## NbSn2 (space group No. 139), (100) facet, d_slab = 3.6 Å
PBEsol results
density of states within about 0.2 eV of the Fermi level: 1.331 states/eV per atom

## NbWB (space group No. 63), (001) facet, d_slab = 4.7 Å
r2SCAN+SOC results
density of states within about 0.2 eV of the Fermi level: 0.431 states/eV per atom

## Np2Rh2In (space group No. 127)
HSE06 results
density of states within about 0.2 eV of the Fermi level: 0.530 states/eV per atom
spin polarisation near the Fermi level: -1.13 %
largest spin moment on one atom: 3.149 μB

## LaCuAuGe2 (space group I-4m2), (100) surface, 10.7 Å film
r2SCAN results
density of states within about 0.2 eV of the Fermi level: 0.375 states/eV per atom

## ZrAgAl, film with its surfaces parallel to the (100) planes, with a thickness of about 11 Å
LDA results
density of states within about 0.2 eV of the Fermi level: 0.781 states/eV per atom

## Sr2RhZn (space group No. 160), (11-20) facet, d_slab = 4.3 Å
PBEsol results
remark: doubtful
density of states within about 0.2 eV of the Fermi level: 0.728 states/eV per atom

## Sc3CuO (space group Cmcm)
r2SCAN results
density of states within about 0.2 eV of the Fermi level: 0.833 states/eV per atom

## Pt6Cu5Sb (space group Immm), (001) surface, 17.8 Å film
r2SCAN+SOC results
density of states within about 0.2 eV of the Fermi level: 0.438 states/eV per atom

## Ag3O4, (010) film, about 9 Å thick, with N for the outermost O
AM05 results
density of states within about 0.2 eV of the Fermi level: 0.461 states/eV per atom

## Mg2Hf2Pt3 (space group No. 166), (10-11) facet, d_slab = 3.9 Å
r2SCAN results
density of states within about 0.2 eV of the Fermi level: 0.350 states/eV per atom

## IrNi4, film with its surfaces parallel to the (100) planes, ~8 Å slab cut parallel to the {310} planes of the cubic parent structure
vdW-DF-cx results
density of states within about 0.2 eV of the Fermi level: 1.721 states/eV per atom
spin polarisation near the Fermi level: -22.79 %
largest spin moment on one atom: 0.700 μB

## Li2UN2 (space group No. 164)
r2SCAN results
density of states within about 0.2 eV of the Fermi level: 0.248 states/eV per atom
spin polarisation near the Fermi level: 99.12 %
largest spin moment on one atom: 1.938 μB